First-principles data

| Crystal | Symmetry | Functional | Result | observed |
|---|---|---|---|---|
| orthorhombic Fe2SBr2 | F222 | r²SCAN+rVV10 | ρ_calc 4.13 g/cm³; energy relative to the most stable decomposition products 66 meV/atom; cohesive energy 3.74 eV atom⁻¹ | - |
| tetragonal SrLaMo | I4/mmm | r²SCAN | ρ_calc 5.63 g/cm³; energy relative to the most stable decomposition products 346 meV/atom; cohesive energy 3.44 eV atom⁻¹; electronic density of states at the Fermi level N(EF) 0.71 per eV per atom | - |
| cubic Ti4ON3 | Pm-3m | r²SCAN | ρ_calc 5.44 g/cm³; energy relative to the most stable decomposition products 59 meV/atom; cohesive energy 6.59 eV atom⁻¹; electronic density of states at the Fermi level N(EF) 0.47 per eV per atom | - |
| monoclinic CuSO4·3H2O | Cc | r²SCAN | ρ_calc 2.69 g/cm³; energy relative to the most stable decomposition products -2 meV/atom; cohesive energy 3.85 eV atom⁻¹ | density = 2.68 g/cm³ (bonattite, calculated from unit cell, X-ray) |